First-principles data

Q: What does PBEsol on HSE06 geometries give for Ti in an interstitial position in c-Si (charge 0, spin 1, about C3v symmetry, nucleus: Ti with 10 Si at 2.43 to 2.78 Å, part of the defect and with the most spin) (remark: not checked against measurements; the ground state is unsure)?
A: The e²qQ/h of ⁴⁷Ti is -7.11 MHz.

Task: estimate the PBEsol on HSE06 geometries result for Al replacing Zr paired with Ti replacing Hf in ordered Hf0.5Zr0.5O2 in Pc (polar orthorhombic phase, Hf and Zr in alternate (001) planes, charge 0, spin 1/2, about C1 symmetry, nucleus: Ti with 7 O at 1.89 to 2.60 Å, part of the defect, 3.21 Å from the atom with the most spin) (remark: not checked against measurements; a lower, rearranged state exists).
Answer: e²qQ/h of ⁴⁷Ti 41.1 MHz

Task: estimate the DD-PBE0 on HSE06 geometries result for Ti replacing Hf paired with Zr replacing Hf in monoclinic HfO2 (charge +1, spin 1/2, about C1 symmetry, nucleus: Ti with 7 O at 1.88 to 2.24 Å, part of the defect, 2.06 Å from the atom with the most spin) (remark: not checked against measurements).
Answer: e²qQ/h of ⁴⁷Ti 11.2 MHz